hexagonal Sn6Mn6Zr (P6/mmm, No. 191), In incorporated on the Sn sublattice (In_Sn) (site 2 of 3), substituted fraction x = 1/18 by GGA-PBEsol → N(E) within ~0.4 eV of E_F 0.577 states/eV per atom, spin polarisation in the vicinity of the Fermi level 0.19 %, total spin moment per cell 37.85 μ_B, largest atomic spin magnetic moment 2.293 μ_B
CaYRh4Ge4 (Cmmm), Co substituting for Rh, 1 in 12 by BEEF-vdW → N(E) within ~0.4 eV of E_F 0.501 states/eV per atom
hexagonal In2CoZr6 (P-62m, No. 189), Ta incorporated on the Zr sublattice (Ta_Zr) (13-fold site), substituted fraction x = 1/18 by r2SCAN+SOC → N(E) within ~0.4 eV of E_F 1.037 states/eV per atom
tetragonal Al2IrRu3Ti2 (P4/mmm, No. 123), Co incorporated on the Ru sublattice (Co_Ru) (next to 4 Al and 4 Ti), substituted fraction x = 1/12 by N12 → N(E) within ~0.4 eV of E_F 0.309 states/eV per atom
hexagonal SnY2N (P63/mmc, No. 194) by HSE06 hybrid DFT → N(E) within ~0.4 eV of E_F 0.287 states/eV per atom
orthorhombic Fe6B2Si (Immm, No. 71), neutral Si-on-B antisite defect (Si_B) (9-fold site), 36 atoms per supercell by r2SCAN-L → N(E) within ~0.4 eV of E_F 0.786 states/eV per atom, spin polarisation in the vicinity of the Fermi level -28.20 %, total spin moment per cell 39.17 μ_B, largest atomic spin magnetic moment 2.054 μ_B
Sr2Pd3CuSb4 (P-4m2), Bi substituting for Sb (site 3 of 3), 1 in 16 by BEEF-vdW → N(E) within ~0.4 eV of E_F 0.399 states/eV per atom
Hf2PtAl2 (P4/mbm) by optB88-vdW → N(E) within ~0.4 eV of E_F 0.411 states/eV per atom
AlB2-type YSi2, As incorporated on the Si sublattice (As_Si), with 4.17% arsenic by r2SCAN meta-GGA → N(E) within ~0.4 eV of E_F 0.487 states/eV per atom
tetragonal Al2Cu5Ni (P4/mmm, No. 123) by BLYP → N(E) within ~0.4 eV of E_F 0.363 states/eV per atom
monoclinic AgZrHf2N (P2/m, No. 10), P incorporated on the N sublattice (P_N), substituted fraction x = 1/6 by TM → N(E) within ~0.4 eV of E_F 0.602 states/eV per atom
hexagonal Sn2Zn3Ni2 (P63/mmc, No. 194), neutral Ni monovacancy (V_Ni) (8-fold site), 42 atoms per supercell by DFT-LDA → N(E) within ~0.4 eV of E_F 0.315 states/eV per atom
tetragonal W4V5 (I4/mmm, No. 139) by r2SCAN meta-GGA → N(E) within ~0.4 eV of E_F 0.982 states/eV per atom
monoclinic Ni2LaMgSi2 (C2/m, No. 12), Co incorporated on the Ni sublattice (Co_Ni), substituted fraction x = 1/8 by GGA-PBEsol → N(E) within ~0.4 eV of E_F 0.615 states/eV per atom
Sc3Ir3Ge2Si (P31m), neutral Ir vacancy, 27-atom cell by optB88-vdW → N(E) within ~0.4 eV of E_F 0.426 states/eV per atom
monoclinic RaAs3 (C2/m, No. 12), Rb incorporated on the Ra sublattice (Rb_Ra), substituted fraction x = 1/8 by rMS-RPBEl → N(E) within ~0.4 eV of E_F 0.125 states/eV per atom
tetragonal Pd9Ti2Ge (P4/mmm, No. 123) by BEEF-vdW → N(E) within ~0.4 eV of E_F 0.379 states/eV per atom
rhombohedral ZnPt3Ca2 (R-3m, No. 166), neutral Pt monovacancy (V_Pt), 24 atoms per supercell by r2SCAN meta-GGA → N(E) within ~0.4 eV of E_F 0.360 states/eV per atom
orthorhombic Mo2N (Pmmn, No. 59) by GGA-PBEsol → N(E) within ~0.4 eV of E_F 0.419 states/eV per atom
η2-CuAl, Pd incorporated on the Al sublattice (Pd_Al) (next to 5 Al and 6 Cu), substituted fraction x = 1/15 by HISS → N(E) within ~0.4 eV of E_F 0.179 states/eV per atom
monoclinic Zn2AuAg3Mg2Sr2 (C2, No. 5) by GGA-PBEsol → N(E) within ~0.4 eV of E_F 0.489 states/eV per atom, energy of mixing ΔE_mix (reference states: SrMgAg2Zn and SrMgAu2Zn, both in space group Imm2) -12.17 meV per atom
tetragonal Al4NiPtIr2 (P4mm, No. 99) by GAM → N(E) within ~0.4 eV of E_F 0.312 states/eV per atom
Y2Cu3Si (Fmmm), neutral Si vacancy, 36-atom cell by HSE06 hybrid DFT → N(E) within ~0.4 eV of E_F 0.482 states/eV per atom
tetragonal CoRuCaSi2 (I-4m2, No. 119), neutral Co self-interstitial (Co_i), 25 atoms per supercell by HSE06 hybrid DFT → N(E) within ~0.4 eV of E_F 0.374 states/eV per atom
orthorhombic Au3Pt (Pmm2, No. 25), Ni incorporated on the Au sublattice (Ni_Au) (site 1 of 3), substituted fraction x = 1/24 by HSE06 hybrid DFT → N(E) within ~0.4 eV of E_F 0.344 states/eV per atom
orthorhombic Al2Zr5Sb (Fmmm, No. 69), Pb incorporated on the Sb sublattice (Pb_Sb), substituted fraction x = 1/4 by r2SCAN meta-GGA → N(E) within ~0.4 eV of E_F 1.064 states/eV per atom
InCu3O2 (Ibam), neutral Cu vacancy (site 1 of 2), 36-atom cell by r2SCAN meta-GGA → N(E) within ~0.4 eV of E_F 0.211 states/eV per atom
orthorhombic Nb2TaGe6 (C222, No. 21), Sn incorporated on the Ta sublattice (Sn_Ta), substituted fraction x = 1/4 by GGA-PBEsol → N(E) within ~0.4 eV of E_F 0.382 states/eV per atom
theta-TaN (P-6m2, No. 187) by vdW-DF-cx → N(E) within ~0.4 eV of E_F 0.065 states/eV per atom
La2Pt3AgSi4 (P-4m2) by r2SCAN+SOC → N(E) within ~0.4 eV of E_F 0.407 states/eV per atom
ZrTaSn2S8 (P2/m), Sb substituting for Sn (site 2 of 2), 1 in 4 by rVV10 → N(E) within ~0.4 eV of E_F 0.348 states/eV per atom
MgTi2Pd4Zn (R-3m), neutral Pd-on-Mg antisite, 32-atom cell by DFT-LDA → N(E) within ~0.4 eV of E_F 0.872 states/eV per atom